Calculated properties

With DFT (r2SCAN), we obtain for the a-Al0.5B0.5O0.33N0.78/4H-SiC interface (remark: a learned potential made the glass) a dielectric layer mass density of 2.506 g cm⁻³ and an insulator's high-frequency relative permittivity ε_∞ of 3.417.
With DFT (r2SCAN), we obtain for the a-Zr0.9Mg0.1O1.9/4H-SiC interface (remark: a learned potential made the glass) a dielectric layer mass density of 5.199 g cm⁻³ and an insulator's high-frequency relative permittivity ε_∞ of 4.479.
Calculations on the a-HfTiO4/Si interface with DFT (r2SCAN) (remark: a learned potential made the glass; this method failed its lab check) yield a dielectric layer mass density of 6.182 g cm⁻³ and an insulator's high-frequency relative permittivity ε_∞ of 4.397.
With DFT (r2SCAN), we obtain for the a-Si0.8Er0.2O1.9/GaN interface (remark: a learned potential made the glass) a dielectric layer mass density of 3.374 g cm⁻³ and an insulator's high-frequency relative permittivity ε_∞ of 2.374.